CaZrO3 in P4/mbm was studied in TASK (remark: doubtful), where its hole effective mass (harmonic mean over directions) equals 0.783 m_e.
Within LDA, BeAg2SiTe3S in P1 is found to have a hole effective mass (harmonic mean over directions) of 0.223 m_e.
monoclinic AgCNS (+3% uniaxial strain along [100]) was studied in PBEsol, where its hole effective mass (harmonic mean over directions) equals 1.099 m_e, its strain energy Es equals 0.045 meV atom⁻¹ and its uniaxial stress (tension positive) equals 0.074 GPa.
Within LDA, C9H7N5 in P-1 (at 3 GPa) (remark: doubtful) is found to have a hole effective mass (harmonic mean over directions) of 2.540 m_e.
Within LDA, C10H6S2 in P-1 (at 0.5 GPa) (remark: doubtful) is found to have a hole effective mass (harmonic mean over directions) of 3.232 m_e.
Within PBEsol, Cs4Sr2Cl4IBr3 in Amm2 (remark: doubtful) is found to have a hole effective mass (harmonic mean over directions) of 1.923 m_e.
MgHgGe2P4 in I-4 (-1.2% uniaxial strain along [001]) was studied in WC, where its hole effective mass (harmonic mean over directions) equals 0.236 m_e.
Within PBEsol, Cd3BiCl3 in Pm (remark: doubtful: the cells may differ in a second way, such as a distortion that only some of them made, so their differences needn't come from the stated change) is found to have a hole effective mass (harmonic mean over directions) of 0.226 m_e, an isotropic shear modulus μ (Hill approximation) of 5.63 GPa and a Hill-averaged Young's modulus of 15.01 GPa.
Within LAK, BaBi2O4 in Fd-3m (on the lattice of BaLu2O4) is found to have a hole effective mass (harmonic mean over directions) of 1.879 m_e.
Within PBEsol, Cs4RbAuO2Te in P4/mmm (on the lattice of Cs4RbAuO2Se) (remark: doubtful) is found to have a hole effective mass (harmonic mean over directions) of 1.554 m_e.
C8H8BrNS2 in P2_1 was studied in rVV10 (remark: doubtful), where its hole effective mass (harmonic mean over directions) equals 5.749 m_e.
Pb5MgSeTe5 in P3m1 was studied in PBEsol, where its hole effective mass (harmonic mean over directions) equals 0.122 m_e.
Within PBEsol, Pb6SiS8 in F-43m is found to have a hole effective mass (harmonic mean over directions) of 1.081 m_e.
Within TASK, CaSbTe3 in R-3 (remark: doubtful) is found to have a hole effective mass (harmonic mean over directions) of 0.414 m_e.
C4H12F4O2Se2Sn2 in P-1 was studied in HSE06+D3 (remark: doubtful: the cell may not be fully relaxed), where its hole effective mass (harmonic mean over directions) equals 2.313 m_e.
Na2NiO2 in Immm (-1.5% biaxial strain in the (100) plane) was studied in r2SCAN (remark: doubtful), where its hole effective mass (harmonic mean over directions) equals 3.424 m_e and its strain energy Es equals 3.326 meV atom⁻¹.
Within r2SCAN, Au2GeSe3 in Cmc21 is found to have a hole effective mass (harmonic mean over directions) of 0.715 m_e.
Within OFR2, K2AgRhCl6 in Fm-3m is found to have a hole effective mass (harmonic mean over directions) of 2.401 m_e.
Within r2SCAN, CsRbH2 in P4/mmm is found to have a hole effective mass (harmonic mean over directions) of 0.487 m_e.
CsSrCaO6Br in R3 was studied in r2SCAN-L (remark: doubtful), where its hole effective mass (harmonic mean over directions) equals 3.830 m_e.
Within GFN1-xTB (tight binding), Si2CN4 in Aea2 (+1% uniaxial strain along [010], other dimensions held) (remark: doubtful) is found to have a hole effective mass (harmonic mean over directions) of 2.727 m_e.
NaCaP in F-43m was studied in HSE06 (remark: doubtful), where its hole effective mass (harmonic mean over directions) equals 2.743 m_e.
Within r2SCAN, LiLuCl4 in I4_1/a (+2.4% biaxial strain in the (100) plane) (remark: doubtful) is found to have a hole effective mass (harmonic mean over directions) of 1.138 m_e.
Sr3Ca5Ni2S12 in R32 (-0.8% biaxial strain in the (11-20) plane) was studied in PBEsol (remark: doubtful: the gap is so narrow that the bands may be inverted), where its hole effective mass (harmonic mean over directions) equals 0.675 m_e.
Within LDA, Pb2YSbO6 in Fm-3m (on the lattice of Ba2YSbO6) (remark: doubtful) is found to have a hole effective mass (harmonic mean over directions) of 1.729 m_e.
LaCdPSe in R-3m was studied in mBJ, where its hole effective mass (harmonic mean over directions) equals 0.904 m_e.
Within rMS-RPBEl, CdIn2SiO6 in R3 (remark: doubtful) is found to have a hole effective mass (harmonic mean over directions) of 2.563 m_e.
Within r2SCAN+rVV10, RuFeP4 in P2/m (+1% biaxial strain in the (001) plane) is found to have a hole effective mass (harmonic mean over directions) of 0.668 m_e, a strain energy Es of 3.942 meV atom⁻¹ and an average in-plane stress (tensile positive) of 4.665 GPa.
Within SCAN+rVV10, KNiSbBr2Cl4 in C2 is found to have a hole effective mass (harmonic mean over directions) of 3.302 m_e and a largest on-site spin moment of 1.614 μB.
MgCdS2 in P3m1 (+2% biaxial strain in the (10-10) plane, other dimensions held) was studied in PBEsol, where its hole effective mass (harmonic mean over directions) equals 0.500 m_e, its strain energy Es equals 7.202 meV atom⁻¹ and its average in-plane stress (tensile positive) equals 2.413 GPa.
BeMg3S2Te2 in R3m was studied in PBEsol, where its hole effective mass (harmonic mean over directions) equals 0.438 m_e, its isotropic shear modulus μ (Hill approximation) equals 17.29 GPa, its Hill-averaged Young's modulus equals 46.51 GPa, its elastic constant C11 equals 79.86 GPa and its elastic constant C12 equals 35.30 GPa.
SnGe4S3Te2 in R3m (+2.4% biaxial strain in the (0001) plane, other dimensions held) was studied in TPSS, where its hole effective mass (harmonic mean over directions) equals 0.494 m_e.